Simulation summary

CrRh2 (Cmcm) was studied in PBEsol (remark: without LO-TO splitting), where its highest Γ-point phonon frequency equals 276 1/cm.
Ti2SnN (R3m) was studied in PBEsol (remark: without LO-TO splitting), where its highest Γ-point phonon frequency equals 565 1/cm.